DFT results

| Crystal | Case | Theory | Remark | ΔE_removal at the most favorable site found, with any ligands drawn from the surface [eV] |
|---|---|---|---|---|
| initially bare rutile GeO2(110), after adsorbing 1.9 HCl per nm² | removal of one surface atom as H2O(g), 1.07 nm² cell | RPBE//r²SCAN+rVV10 | not checked against measurements; an upper bound; sensitive to the slab's thickness | 2.83 |
| H-adsorbed Rh(100) (θ = 3.5 H/nm², initially adsorbate-free surface) | removal of one surface atom as Rh(g), simulation cell with a 1.15 nm² cross-section parallel to the surface | rev-vdW-DF2//r²SCAN+rVV10 | not checked against measurements; an upper bound | 6.83 |